DFT results

crystal; space group; system; functional; remark; magnesium-25 hyperfine interaction along the principal axis of weakest coupling [MHz]; ²⁵Mg A-tensor eigenvalue ranked second by absolute value [MHz]; ²⁵Mg principal hyperfine coupling constant of largest magnitude [MHz]
rock-salt magnesium oxide; -; defect pair of a Mg-site vacancy and B incorporated on the Mg sublattice (VMg–BMg), charge 0, spin 1/2, about Cs symmetry, nucleus: Mg with 6 O at 2.00 to 2.23 Å, 2.23 Å from the atom with the most spin; HSE06 hybrid DFT; "HSE06, which gave the structure, may spread the hole too far; the isotropic part lacks core polarization"; 4.37; 6.77; 6.78
wurtzite AlN; P63mc; Mg on Al's site next to Mg on Al's site, charge 0, spin 1, about Cs symmetry, nucleus: Mg with 4 N at 1.97 to 2.29 Å, part of the defect, 2.02 Å from the atom with the most spin; HSE06 hybrid DFT; the isotropic part lacks core polarization; 4.93; 7.03; 7.91